a mean-field microkinetic model on RPBE//rev-vdW-DF2 (worse than guessing on published processes) gives thermal ALD of Pt on Pt(111) using sequential pulses of Pt(acac)2, O2 and H2 (doses: 10 Pa for 2 s then 100 Pa for 10 s then 100 Pa for 10 s, with 5 s purges, acac: acetylacetonate) (remark: this model missed its lab check; the model has no sink for the precursor's carbon, so any that stays limits growth; etching; that may be false, as this functional puts deposition too far uphill; etching may be this functional's error) a net Pt growth per cycle (400 °C) of -2.9 atoms/nm².